First-principles data

v2-sregTM predicts that the (100) surface of CaMnIrGe2 (I-4m2) (4.0 Å film) has a magnetic moment per atom of 0.78 μ_B/atom.

HSE06 predicts that the (100) surface of Ti2Ni (I4/mcm) (11.9 Å film) has an E_vac − EF of 3.20 eV.

PBEsol gives Co_{Li} in LiCaGaN2 (#14) (x_Co = 12.5%) a calculated largest eigenvalue gap in the neighborhood of the Fermi level of 0.483 eV and a calculated E_gap (HOMO-LUMO) of 0.483 eV.

PET-OMat-S (machine-learned potential) gives Ta substituting for Nb in NbPt6In (P4/mmm) (1 in 4) a substitution energy E_sub of -0.36 eV.

optB86b-vdW gives YAgSe2 (P-3m1) (remark: doubtful: it includes the strain energy of another functional's geometry) a ΔHf of -1.22 eV per atom.

r2SCAN gives Mg4CdTe5 (#160) an electron effective mass of 0.18 m_0.

r2SCAN+SOC predicts that the Zr3Au2In (110) surface (#123) (8.7 Å thick film) (remark: doubtful: it includes the strain energy of another functional's geometry) has a surface energy per unit area of 1.43 J m-2.

DD-r2SCANH gives K5PdO2Br (#123) a calculated largest eigenvalue gap in the neighborhood of the Fermi level of 2.755 eV and a calculated E_gap (HOMO-LUMO) of 2.755 eV.

PBEsol predicts that GaAl4N5 (#82) has an incompressibility of 199 GPa.

r2SCAN predicts that the Ni2ZrGe2 (100) surface (#129) (7.6 Å thick film) has an E_vac − EF of 4.17 eV.

BEEF-vdW predicts that neutral Al_{Co} in MoCo2Al (#225) (32 atoms per supercell) has a density of states within about 0.4 eV of the Fermi energy of 0.805 states/eV per atom, a DOS spin polarization near EF of 22.98 %, a net magnetic moment of the simulation cell (spin only) of 23.39 μB and a maximum local spin moment of 1.435 μB.

vdW-DF3-opt1 gives the (100) surface of MoIr4Cu3Al4 (C2) (8.1 Å film) (remark: doubtful: it includes the strain energy of another functional's geometry) a surface energy per unit area of 2.31 J m-2.

rVV10 predicts that Re_{Si} in InSiTe3 (#162) (x_Re = 16.7%) (remark: doubtful: the moment doesn't fit the electron count, so bands are partly filled on this k-mesh) has a net magnetic moment of the simulation cell (spin only) of 0.514 μB and a maximum local spin moment of 0.229 μB.

PBEsol predicts that Zr2V3Ru (#194) has a density of states within about 0.4 eV of the Fermi energy of 1.038 states/eV per atom.

LDA predicts that neutral O_{i} in KMgAgS2 (#13) (40-site supercell, all Δμ = 0 relative to the elemental phases) (remark: doubtful: it includes the strain energy of another functional's geometry) has a ΔEf of -1.71 eV.

PET-OMat-S (machine-learned potential) gives NiAuIn2 (#164) (remark: without LO-TO splitting) a highest optical phonon frequency at Γ of 196 1/cm.

PBEsol+DMFT gives Fe_{Co} in HCoOCl (#186) (x_Fe = 12.5%) a largest screened d-shell local moment in the paramagnetic phase of 3.866 μB and a largest equal-time local magnetic moment of any d shell of 3.883 μB.

BEEF-vdW predicts that Sc_{Ti} (site 2 of 3) in MgTi5Ni6 (#12) (substituted fraction x = 1/10) (remark: doubtful: it includes the strain energy of another functional's geometry) has a substitution energy E_sub of -0.19 eV.

r2SCAN predicts that Li4SnPbS4Se2 (#8) has an average volume per atom of 23.8 Å^3/atom.

r2SCAN predicts that the (11-20) surface of MgCd3S3Se (P3m1) (8.3 Å film) has a surface energy per unit area of 0.43 J m-2.

HSE06+D3(BJ) gives Al substituting for Sb in Sb2Se2Te (R-3m) (1 in 26) a calculated largest eigenvalue gap in the neighborhood of the Fermi level of 0.706 eV and a calculated E_gap (HOMO-LUMO) of 0.706 eV.

r2SCAN predicts that the (10-10) surface of Hf3Rh2PdAl3 (P-62m) (6.2 Å film) has a nearest-neighbor distance averaged over all atoms of 2.613 Å, a vertical distance between the film's topmost and bottommost nuclei of 4.667 Å and a min. internuclear distance of 2.535 Å.

r2SCAN+rVV10 predicts that the FePt3Ni4 (010) surface (#71) (9.4 Å thick film) has a calculated electronic band gap of 0.00 eV.

r2SCAN predicts that Sr2SnO4 (P42/ncm) has a ΔHf of -2.68 eV per atom.

LDA predicts that the hcp Hf (0001) surface (#194) (10.0 Å thick film) has an E_vac − EF of 4.59 eV. Measurements on Hf (hcp, P63/mmc) find a work function of 3.9 eV (photoemission).

PET-MAD-S 1.6 (machine-learned potential) gives LaAuCuPt (#36) a ΔHf of -0.68 eV per atom.

r2SCAN predicts that the (001) surface of Co2SnGe (P21/c) (13.4 Å film) has a density of states within about 0.2 eV of the Fermi energy of 0.733 states/eV per atom.

PBEsol predicts that CoNi5 (P-6m2) (remark: without LO-TO splitting) has a highest optical phonon frequency at Γ of 312 1/cm.

rev-vdW-DF2 predicts that PdNi2Zn3 (P4/mmm) has a density of states within about 0.2 eV of the Fermi energy of 0.332 states/eV per atom.

PBEsol gives the SrCa2Au (110) surface (#99) (10.6 Å thick film) a density of states within about 0.2 eV of the Fermi energy of 0.893 states/eV per atom.

r2SCAN gives the K2MnGeF6 (10-10) surface (#148) (7.0 Å thick film) an electron affinity (EA) of 1.41 eV.

OFR2 predicts that SrPd2ZnAl (#119) (remark: doubtful: it includes the strain energy of another functional's geometry) has a ΔHf of -0.61 eV per atom.